Simulation summary

compound  symmetry  functional  mean atomic volume [Å3/atom]
tetragonal Mg7MnAs4  P-42m  MACE-MPA-0 (machine-learned potential)  22.7